First-principles data

Within PBEsol, a copper substitutional on magnesium (site 1 of 2) in Mg2SnSiO6 [R3] (1 out of 8) is found to have a net magnetic moment of the simulation cell (spin only) of 0.999 μB and a maximum site-projected spin moment of 0.617 μB.
A neutral K vacancy in KLaTi2O6 [P4/mmm] (40-atom cell) was studied in vdW-DF2 (remark: doubtful), where its net magnetic moment of the simulation cell (spin only) equals 0.263 μB and its maximum site-projected spin moment equals 0.023 μB.
The neutral arsenic vacancy (site 2 of 3) in Al6PAs3Sb2 [Cm] (cell size N_atoms = 36) was studied in PBE (remark: doubtful: the moment doesn't fit the electron count, so bands are partly filled on this k-mesh), where its net magnetic moment of the simulation cell (spin only) equals 0.845 μB and its maximum site-projected spin moment equals 0.042 μB.
A carbon substitutional on nitrogen (next to 3 Hf) in Hf3Ge3N8 [R3] (12.5% C-doped) was studied in revTPSS (remark: doubtful: the moment doesn't fit the electron count, so bands are partly filled on this k-mesh), where its net magnetic moment of the simulation cell (spin only) equals 0.600 μB and its maximum site-projected spin moment equals 0.134 μB.
A vanadium substitutional on hafnium (4-fold site) in Hf2SnSiO8 [I-4m2] (1 out of 4) was studied in PBE, where its net magnetic moment of the simulation cell (spin only) equals 1 μB and its maximum site-projected spin moment equals 1.183 μB.
Within LAK, a tungsten substitutional on tantalum in fergusonite lutetium tantalate [C2/c] (1 out of 4) is found to have a net magnetic moment of the simulation cell (spin only) of 1 μB and a maximum site-projected spin moment of 0.773 μB.
A tin substitutional on arsenic (site 2 of 2) in In4PAs3 [Amm2] (8.33% Sn-doped) was studied in LDA (remark: doubtful), where its net magnetic moment of the simulation cell (spin only) equals 0.000 μB and its maximum site-projected spin moment equals 0.000 μB.
Within LDA, a cadmium substitutional on aluminum (site 4 of 4) in Al4Se3S [P3m1] (1 out of 16) is found to have a net magnetic moment of the simulation cell (spin only) of 0.954 μB and a maximum site-projected spin moment of 0.167 μB.
Within PBE, the neutral potassium vacancy in cubic potassium zinc fluoride (cell size N_atoms = 35) (remark: doubtful) is found to have a net magnetic moment of the simulation cell (spin only) of 0.331 μB and a maximum site-projected spin moment of 0.018 μB.
Within r2SCAN, the neutral zinc vacancy in BaZnAsF [P4/nmm] (cell size N_atoms = 32) (remark: doubtful: the moment doesn't fit the electron count, so bands are partly filled on this k-mesh) is found to have a net magnetic moment of the simulation cell (spin only) of 0.664 μB and a maximum site-projected spin moment of 0.086 μB.
A neutral arsenic-on-selenium antisite defect (site 1 of 2) in a sheet of arsenic triselenide (cell size N_atoms = 30) was studied in PBE+D3(BJ), where its net magnetic moment of the simulation cell (spin only) equals 1 μB and its maximum site-projected spin moment equals 0.210 μB.
Within AM05, a fluorine substitutional on oxygen (site 2 of 2) in NaLiNb2O6 [R3] (8.33% F-doped) (remark: doubtful: the run may have ended in a false, metastable or unconverged electronic or spin state) is found to have a net magnetic moment of the simulation cell (spin only) of 0.000 μB and a maximum site-projected spin moment of 0.000 μB.
The neutral nitrogen vacancy in Al2NP [R3m] (cell size N_atoms = 28) was studied in WC (remark: doubtful: the moment doesn't fit the electron count, so bands are partly filled on this k-mesh), where its net magnetic moment of the simulation cell (spin only) equals 1.177 μB and its maximum site-projected spin moment equals 0.159 μB.
Within r2SCAN, a nitrogen substitutional on oxygen in lanthanum oxide [P6/mmm] (1 out of 18) is found to have a net magnetic moment of the simulation cell (spin only) of 1 μB and a maximum site-projected spin moment of 0.746 μB.
The neutral germanium vacancy (site 2 of 2) in HfGe2SiO8 [P2] (cell size N_atoms = 24) was studied in LDA (remark: doubtful: the moment doesn't fit the electron count, so bands are partly filled on this k-mesh), where its net magnetic moment of the simulation cell (spin only) equals 2.265 μB and its maximum site-projected spin moment equals 0.520 μB.
Within LDA, the neutral selenium vacancy in WVS2Se2 [P-6m2] (cell size N_atoms = 24) is found to have a net magnetic moment of the simulation cell (spin only) of 0.009 μB, a maximum site-projected spin moment of 0.002 μB and a spin polarization P close to the Fermi level of -13.95 %.